Simulation summary

Crystal & Space group & System & Theory & Minimum Ag–Ag nearest-neighbor distance [Å] & d_min(Ag–Al) [Å] & d_min(Ag–Ni) [Å] & Minimum Al–Al nearest-neighbor distance [Å] & d_min(Al–Ni) [Å] & Minimum Ni–Ni nearest-neighbor distance [Å] \\
\hline
NiAl & Pm-3m & randomly distributed Ag_Al substitutional defects, 6.1 per 100 lattice sites, or 12% of the Al sites & DFT-PBEsol & 2.80 & 2.72 & 2.51 & 2.79 & 2.35 & 2.62 \\